{"formula": "BaAu₃Ge(100) slab", "sg": "I4mm", "case": "4.7 Å thick film", "xc": "HSE", "vacuum work function [eV]": 3.3}
{"formula": "Zn₂HfGeO₆", "sg": "R3", "xc": "HSE", "computed Eg [eV]": 4.7}
{"formula": "PdAu₅In₂", "sg": "Pbam", "case": "V_Pd (q = 0), 32-atom cell, chemical potentials of the pure elements", "xc": "HSE", "remark": "doubtful: it includes the strain energy of another functional's geometry", "formation energy [eV]": 1.1}
{"formula": "VNi", "sg": "P4/mmm", "case": "(110) surface, 5.3 Å film", "xc": "r²SCAN", "vacuum work function [eV]": 4.4}
{"formula": "Tb₂O₂Te (terbium oxytelluride)", "sg": "I4/mmm", "case": "(101) surface plane, 3.7 Å thick film", "xc": "SevenNet-l3i5 (machine-learned potential)", "surface energy per unit area [J/m²]": 0.7}
{"formula": "Ti₅VC₃N₃", "sg": "Pm", "case": "Vac_Ti (q = 0) (next to 1 C and 5 N), 24-atom supercell", "xc": "r²SCAN", "average nearest-neighbor outward relaxation at the defect site [Å]": 0.086, "maximum host-atom displacement Δr_max [Å]": 0.204}
{"formula": "Sc₃PdO", "sg": "Cmcm", "case": "V_Sc (q = 0) (14-fold site), 30-atom supercell", "xc": "r²SCAN", "density of electronic states g(E) within roughly 0.4 eV on either side of the Fermi level [states/eV per atom]": 0.764}
{"formula": "Ba₂SrO₃", "sg": "Immm", "xc": "GGA-PBEsol", "bulk modulus [GPa]": 81}